Simulation summary

We ran r²SCAN+rVV10 on the band of the bend of SiH bonded to three Si (2 modes per cell) at the reacting site after the step O-H* + HfCl4 → O-HfCl3* + HCl on Si(100)-(2×1), with one OH and one H on each dimer, and every OH on the same side of the row (1.2 nm² cell) (remark: the product may have lower forms) and found that its harmonic wave number of the lowest-energy mode in the band is 594 cm⁻¹ and its highest harmonic normal-mode frequency within the band is 617 cm⁻¹.
We ran r²SCAN+rVV10 on the band of the scissor of NH2 bonded to Al (the lower in wavenumber of 2 such; 6 modes per cell) on AlN(0001) with 0.75 ML NH2 and 0.25 ML NH3 on the top-layer Al atoms (A_cell = 1.0 nm²) (remark: the slab has an unscreened polarization field) and found that its harmonic wave number of the lowest-energy mode in the band is 1482 cm⁻¹ and its highest harmonic normal-mode frequency within the band is 1517 cm⁻¹.
When the band of the bend of OH bonded to two Al (the 3rd highest in wavenumber of 4 such; 2 modes per cell) at the reacting site before the step O-H* + O-MoF5* → (O)2MoF4* + HF (earlier: MoF6 binds at O-H and loses F as HF) on hydroxylated α-Al2O3(0001) slab bearing 15.3 bridging OH per square nanometer of surface (A_cell = 1.4 nm²) is calculated with r²SCAN+rVV10 (remark: such values missed their lab check in r2SCAN+rVV10; less sure, as it couples to atoms that were held), the harmonic wave number of the lowest-energy mode in the band is 772 cm⁻¹, the highest harmonic normal-mode frequency within the band is 800 cm⁻¹, the harmonic vibrational frequency for an electric field normal to the surface is 776 cm⁻¹ and the harmonic vibrational wavenumber for polarisation in the surface plane is 794 cm⁻¹.
We ran r²SCAN+rVV10 on the band of the O-H stretch of OH bonded to Si (the higher in wavenumber of 2 such; 2 modes per cell) at the reacting site after the step Hf-O-H* + HfCl4 → Hf-O-HfCl3* + HCl (earlier: HfCl4 binds at O-H and loses Cl as HCl, then H2O replaces the grafted group's Cl with OH, releasing HCl (three times)) on alpha-cristobalite SiO2 (101) surface carrying 4.9 × 10¹⁴ single silanols/cm² (A_cell = 1.6 nm²) (remark: such values missed their lab check in r2SCAN+rVV10; the product may have lower forms) and found that its harmonic wave number of the lowest-energy mode in the band is 3781 cm⁻¹, its highest harmonic normal-mode frequency within the band is 3807 cm⁻¹, its harmonic vibrational frequency for an electric field normal to the surface is 3786 cm⁻¹ and its harmonic vibrational wavenumber for polarisation in the surface plane is 3795 cm⁻¹.
We ran r²SCAN+rVV10 on the band of the C-O stretch of CO bonded to Mo (the lower in wavenumber of 2 such; 2 modes per cell) at the reacting site after the step Mo(CO)6 → Mo(CO)5* + CO on hydroxylated monoclinic HfO2(-111), with 2.3 terminal OH and 2.3 bridging OH per nm² (1.3 nm² cell) (remark: such values missed their lab check in r2SCAN+rVV10; the product may have lower forms) and found that its harmonic wave number of the lowest-energy mode in the band is 2034 cm⁻¹, its highest harmonic normal-mode frequency within the band is 2064 cm⁻¹, its harmonic vibrational frequency for an electric field normal to the surface is 2034 cm⁻¹ and its harmonic vibrational wavenumber for polarisation in the surface plane is 2050 cm⁻¹.
We ran r²SCAN+rVV10 on the band of the antisymmetric Si-N stretch of N bonded to Hf and two Si (3 modes per cell) at the reacting site after the step HfCl4 → HfCl3* + Cl* on pristine (0001) face of beta-Si3N4 (A_cell = 1.5 nm²) (remark: such values missed their lab check in r2SCAN+rVV10; the product may have lower forms) and found that its harmonic wave number of the lowest-energy mode in the band is 952 cm⁻¹, its highest harmonic normal-mode frequency within the band is 974 cm⁻¹, its harmonic vibrational frequency for an electric field normal to the surface is 954 cm⁻¹ and its harmonic vibrational wavenumber for polarisation in the surface plane is 969 cm⁻¹.
When the band of the Ga-F stretch of F bonded to Ga (6 modes per cell) on GaN(10-10), with one F on each top Ga and one H on each top N (A_cell = 1.0 nm²) is calculated with r²SCAN+rVV10, the harmonic wave number of the lowest-energy mode in the band is 631 cm⁻¹ and the highest harmonic normal-mode frequency within the band is 663 cm⁻¹.
We ran r²SCAN+rVV10 on the band of the bend of SiH bonded to three C (mixed with the motion of the slab's own bonds; skeletal bend at C bonded to four Si; the 2nd highest in wavenumber of 3 such; 8 modes per cell) at the reacting site after the step SiH4(g) → SiH3* + H* (at two bonded surface atoms (bare Si and bare C)) on otherwise H-covered 4H-SiC(11-20) (1.1 nm² cell) (remark: the product may have lower forms; less sure, as it couples to atoms that were held) and found that its harmonic wave number of the lowest-energy mode in the band is 781 cm⁻¹ and its highest harmonic normal-mode frequency within the band is 874 cm⁻¹.
We ran r²SCAN+rVV10 on the band of the umbrella of CH3 bonded to Si (mixed with the bend of CH bonded to three C; 2 modes per cell) at the reacting site after the step C-H* + SiMe3(NMe2) → C-SiMe3* + HNMe2 on diamond C(111):H surface (one H per top-layer C) (A_cell = 0.9 nm²) (remark: the product may have lower forms) and found that its harmonic wave number of the lowest-energy mode in the band is 1261 cm⁻¹, its highest harmonic normal-mode frequency within the band is 1285 cm⁻¹, its harmonic vibrational frequency for an electric field normal to the surface is 1285 cm⁻¹ and its harmonic vibrational wavenumber for polarisation in the surface plane is 1261 cm⁻¹.